Q: What does GGA-PBEsol give for Ti2FeIr in P4/mmm?
A: The E_form is -0.66 eV atom⁻¹.

Task: estimate the r2SCAN+SOC result for rhombohedral Pt₃Cu₄ in R3 (remark: doubtful: it includes the strain energy of another functional's geometry).
Answer: E_form -0.11 eV atom⁻¹

Task: estimate the GGA-PBEsol result for tetragonal GeScBiTe₄ in I4̄m2.
Answer: E_form -0.41 eV atom⁻¹

Q: What does r2SCAN+D3(BJ)+SOC give for a two-dimensional crystal of monoclinic Mo₄ReS₈Se₂ in Cm (1-layer slab) (remark: doubtful: it includes the strain energy of another functional's geometry)?
A: The E_form is -0.79 eV atom⁻¹.

Task: estimate the GGA-PBEsol result for Cs2SiF2Br2Cl2 in Fmmm.
Answer: E_form -2.07 eV atom⁻¹

Q: What does PET-OMAD-S (machine-learned potential) give for hexagonal BaMo₃Se₃ in P6₃/m?
A: The E_form is -0.86 eV atom⁻¹.

Q: What does r²SCAN give for Y3LuSi4 in Cm?
A: The E_form is -0.90 eV atom⁻¹.

Task: estimate the GGA-PBEsol result for monoclinic Sr₂HfBiO₆ in C2/m.
Answer: E_form -2.66 eV atom⁻¹

Task: estimate the GGA-PBEsol result for trigonal In₄Ga₃BSb₈ in P3m1.
Answer: E_form 0.06 eV atom⁻¹

Q: What does r²SCAN give for Sr2Pd4AuGa3 in P-4m2?
A: The E_form is -0.71 eV atom⁻¹.

Task: estimate the r2SCAN+SOC result for orthorhombic Pd₃Au₂Al in Cmmm (remark: doubtful: it includes the strain energy of another functional's geometry).
Answer: E_form -0.47 eV atom⁻¹

Task: estimate the PET-OMat-S (machine-learned potential) result for monoclinic Na₄Al₂Sc₂Te₅Se₃ in Cm.
Answer: E_form -1.01 eV atom⁻¹